{"formula": "α-cristobalite SiO2(101) with 4.9 single silanols per nm²", "case": "C atom (in C6H18N3Zr; bonded to 2 H, N and C; one of 2 alike) of the adsorbed product of the step O-Zr(NEtMe)3* + NH3 → O-Zr(NH2)(NEtMe)2* + HNEtMe (earlier: Zr(NEtMe)4 binds at O-H and loses NEtMe as HNEtMe), coverage 0.61 per nm²", "xc": "HSE06 ΔSCF on r2SCAN+rVV10 geometries", "remark": "not checked against measurements; the product may have lower forms", "C 1s CLS relative to the free Zr(NEtMe)4 molecule, C bound to 2 H, N and C [eV]": -0.09}
{"formula": "bare m-ZrO2(-111) surface", "case": "C atom (bonded to 3 H and N; one of 4 alike) of intact adsorbed Zr(NEtMe)4, surface coverage 0.75 nm⁻²", "xc": "HSE06 ΔSCF on r2SCAN+rVV10 geometries", "remark": "not checked against measurements", "shift in C 1s binding energy from C bonded to 3 H and N in gas-phase Zr(NEtMe)4 (mean over 4 atoms) [eV]": -0.69}
{"formula": "bare m-HfO2(-111) surface", "case": "C atom (in C2H6N; bonded to 3 H and N; one of 2 alike) of the adsorbed product of the step ZrCp(NMe2)3 → Zr(C5H5)(NMe2)2* + NMe2*, surface coverage 0.76 nm⁻²", "xc": "PBEsol ΔSCF on r2SCAN+rVV10 geometries", "remark": "not checked against measurements; the product may have lower forms", "C 1s BE shift vs. C bonded to 3 H and N in ZrCp(NMe2)3(g) [eV]": -0.51}
{"formula": "adsorbate-free Al (111) facet", "case": "C atom (in C5H5Co; bonded to H, 2 C and Co; one of 5 alike) of the adsorbed product of the step CoCp2 → Co(C5H5)* + C5H5*, surface coverage 0.91 nm⁻²", "xc": "RPBE ΔSCF on r2SCAN+rVV10 geometries", "remark": "not checked against measurements; the product may have lower forms", "C 1s BE shift from C with 4 bonded H neighbors in CH4 vapor (WF of the adsorbate-free surface added) [eV]": -2.19}
{"formula": "adsorbate-free Co (0001) facet", "case": "C atom (bonded to 2 H, C and I) of intact adsorbed EtI, surface coverage 1.19 nm⁻²", "xc": "r2SCAN ΔSCF on r2SCAN+rVV10 geometries", "remark": "not checked against measurements; at best metastable, as a reacted form is lower", "core-level C 1s binding-energy shift (relative to C bonded to 2 H, C and I in gaseous EtI, after adding the adsorbate-free surface's work function) [eV]": -2.54, "initial-state part of the C 1s shift (relative to C bonded to 2 H, C and I in gaseous EtI, after adding the adsorbate-free surface's work function) [eV]": 1.05, "final-state (screening) part of the C 1s shift (relative to C bonded to 2 H, C and I in gaseous EtI, after adding the adsorbate-free surface's work function) [eV]": -3.59}
{"formula": "fluorine-passivated Si(100)-2×1 surface with a single F on every dimer atom", "case": "C atom (bonded to H and 2 C; one of 3 alike) of intact adsorbed pyridine, surface coverage 0.85 nm⁻²", "xc": "r2SCAN ΔSCF on r2SCAN+rVV10 geometries", "remark": "not checked against measurements; at best metastable, as a reacted form is lower; less sure, as electrons probably drifted into a level that the hole pulls down", "core-level C 1s binding-energy shift relative to C bonded to H and 2 C in gaseous pyridine, a mean over 3 such atoms [eV]": 0.89, "final-state (screening) part of the C 1s shift (relative to C bonded to H and 2 C in gaseous pyridine, a mean over 3 such atoms) [eV]": -1.65}
{"formula": "adsorbate-free W (110) facet", "case": "C atom (in C5H5; bonded to H and 2 C, and to W of the surface; C-C 1.47 to 1.49 Å, C-surface W 2.13 Å; one of 2 alike) of the adsorbed product of the step CoCp2 → Co(C5H5)* + C5H5*, surface coverage 0.88 nm⁻²", "xc": "r2SCAN ΔSCF on r2SCAN+rVV10 geometries", "remark": "not checked against measurements; the product may have lower forms", "C 1s BE shift from C with 4 bonded H neighbors in CH4 vapor (WF of the adsorbate-free surface added) [eV]": -2.27, "carbon 1s chemical shift (initial-state part, relative to carbon bonded to 4 H in CH4 vapour, after adding the work function of the surface without adsorbates) [eV]": 1.93, "final-state (FS) term of the C 1s CLS (ref. C bound to 4 H in CH4 gas, adsorbate-free surface WF added) [eV]": -4.20}
{"formula": "(0001)-oriented α-Al2O3 with its surface hydroxylated to 15.3 bridging OH per nm²", "case": "C atom (bonded to N and 3 C) of intact adsorbed Ta(NtBu)(NMe2)3, surface coverage 0.73 nm⁻²", "xc": "r2SCAN ΔSCF on r2SCAN+rVV10 geometries", "remark": "not checked against measurements", "core-level C 1s binding-energy shift (relative to C bonded to N and 3 C in gaseous Ta(NtBu)(NMe2)3) [eV]": -0.95, "initial-state part of the C 1s shift (relative to C bonded to N and 3 C in gaseous Ta(NtBu)(NMe2)3) [eV]": -0.22, "final-state (screening) part of the C 1s shift (relative to C bonded to N and 3 C in gaseous Ta(NtBu)(NMe2)3) [eV]": -0.73}
{"formula": "Mo(110), with half a layer of O in threefold hollows (2×1)", "case": "C atom (bonded to 3 H and C; one of 4 alike) of intact adsorbed Si(OEt)4, coverage 0.89 per nm²", "xc": "PBEsol ΔSCF on r2SCAN+rVV10 geometries", "remark": "not checked against measurements; at best metastable, as a reacted form is lower; the hole is probably overscreened in this small cell", "core-level C 1s binding-energy shift (relative to C bonded to 3 H and C in gaseous Si(OEt)4, after adding the adsorbate-free surface's work function) [eV]": -0.13}
{"formula": "(0001) face of beta-Si3N4 with surface densities of 6.0 nm⁻² F and 6.0 nm⁻² NH", "case": "C atom (bonded to 2 H, C and Al; one of 3 alike) of intact adsorbed AlEt3, surface coverage 0.67 nm⁻²", "xc": "r2SCAN ΔSCF on r2SCAN+rVV10 geometries", "remark": "not checked against measurements; at best metastable, as a reacted form is lower", "C 1s binding energy minus that of C with bonds to 2 H, C and Al in triethylaluminium vapour [eV]": -1.16, "initial-state contribution to the C 1s core-level shift relative to C bonded to 2 H, C and Al in gaseous AlEt3 [eV]": -0.37, "core-hole screening contribution to the C 1s BE shift, referenced to C bonded to 2 H, C and Al in gaseous Al(C2H5)3 [eV]": -0.79}
{"formula": "adsorbate-free Cu (111) facet", "case": "C atom (bonded to 2 H and 2 C; one of 2 alike) of intact adsorbed tricarbonyl(1,3-cyclohexadiene)ruthenium, surface coverage 1.14 nm⁻²", "xc": "PBEsol ΔSCF on r2SCAN+rVV10 geometries", "remark": "not checked against measurements; partly dissociated, with a bond stretched by over 18%; at best metastable, as a reacted form is lower; a charge-transfer final state, so the main line may lie higher", "core-level C 1s binding-energy shift (relative to C bonded to 2 H and 2 C in gaseous Ru(chd)(CO)3, after adding the adsorbate-free surface's work function) [eV]": -0.90}
{"formula": "pristine AlN (10-10) facet", "case": "C atom (bonded to O and 2 C) of intact adsorbed hexafluoroacetylacetone (enol), surface coverage 1.08 nm⁻²", "xc": "PBEsol ΔSCF on r2SCAN+rVV10 geometries", "remark": "not checked against measurements; at best metastable, as a reacted form is lower; less sure, as electrons probably drifted into a level that the hole pulls down", "ΔEB(C 1s) vs. C bonded to O and 2 C in Hhfac(g) (heavy-neighbor distances 1.23, 1.43 and 1.54 Å) [eV]": -2.58}
{"formula": "adsorbate-free Ru (0001) facet", "case": "C atom (bonded to H, 2 C and Mo, and to Ru of the surface; C-C 1.47 Å, C-Mo 2.41 Å, C-surface Ru 2.25 Å) of intact adsorbed Mo(C6H6)2, surface coverage 0.99 nm⁻²", "xc": "RPBE ΔSCF on r2SCAN+rVV10 geometries", "remark": "not checked against measurements; partly dissociated, with a bond stretched by over 18%; at best metastable, as a reacted form is lower", "core-level C 1s binding-energy shift (relative to C bonded to H, 2 C and Mo in gaseous Mo(C6H6)2, after adding the adsorbate-free surface's work function) [eV]": -0.67}
{"formula": "bare anatase TiO2(101)", "case": "C atom (in CH3; bonded to 3 H, and to Ti of the surface; one of 2 alike) of the adsorbed product of the step AlMe2* → AlMe* + Me* (earlier: AlMe3 monomer dissociates at its bond to Me), coverage 0.86 per nm²", "xc": "PBEsol ΔSCF on r2SCAN+rVV10 geometries", "remark": "not checked against measurements; the product may have lower forms", "ΔBE(C 1s) vs. C bonded to 3 H and Al in AlMe3(g) [eV]": -1.57}
{"formula": "SiO2 on 4H-SiC(1-100)", "case": "C atom (bonded to 1 O at 1.44 Å and 3 Si at 1.90 to 1.93 Å; 2.5 Å from the defect's centre; 0.1 Å into the 4H-SiC from the interface) at interstitial H (charge +1; 2.1 Å into the 4H-SiC from the interface) in a stack", "xc": "PBEsol ΔSCF on HSE06 geometries", "remark": "atoms' shifts narrowly missed their lab check; one small model of the interface", "C 1s CLS vs. the same atom with the defect absent [eV]": 0.99, "initial-state term of ΔEB(C 1s) relative to the same atom in the defect-free model [eV]": 1.07, "final-state component of the C 1s CLS vs. the same atom in the defect-free cell [eV]": -0.08}
{"formula": "hydroxylated wurtzite ZnO(0001) surface with 5.6 OH per nm² in bridge sites", "case": "C atom (in C6H15InN; bonded to 2 H, C and In) of the adsorbed product of the step O-H* + InMe2(dmp) → O-InMe(dmp)* + CH4 (dmp = 3-dimethylaminopropyl), surface coverage 0.92 nm⁻²", "xc": "HSE06 ΔSCF on r2SCAN+rVV10 geometries", "remark": "not checked against measurements; the slab has an unscreened polarization field; the product may have lower forms", "core-level C 1s binding-energy shift (relative to C bonded to 2 H, C and In in gaseous InMe2(dmp)) [eV]": -1.58}
{"formula": "adsorbate-free Ir (111) facet", "case": "C atom (bonded to O and Co, and to Ir of the surface; one of 4 alike) of intact adsorbed dicobalt hexacarbonyl tert-butylacetylene, surface coverage 0.63 nm⁻²", "xc": "PBEsol ΔSCF on r2SCAN+rVV10 geometries", "remark": "not checked against measurements; partly dissociated, with a bond stretched by over 18%; at best metastable, as a reacted form is lower", "core-level C 1s binding-energy shift (relative to C bonded to O and Co in gaseous CCTBA, a mean over 6 such atoms, after adding the adsorbate-free surface's work function) [eV]": -1.84}
{"formula": "pristine TiN (100) facet", "case": "C atom (in C2H5; bonded to 3 H and C) of the adsorbed product of the step AlEt3 → AlEt2* + Et*, surface coverage 0.86 nm⁻²", "xc": "r2SCAN ΔSCF on r2SCAN+rVV10 geometries", "remark": "not checked against measurements; the product may have lower forms", "core-level C 1s binding-energy shift (relative to C bonded to 3 H and C in gaseous AlEt3, after adding the adsorbate-free surface's work function) [eV]": -2.59, "initial-state part of the C 1s shift (relative to C bonded to 3 H and C in gaseous AlEt3, after adding the adsorbate-free surface's work function) [eV]": -0.51, "final-state (screening) part of the C 1s shift (relative to C bonded to 3 H and C in gaseous AlEt3, after adding the adsorbate-free surface's work function) [eV]": -2.08}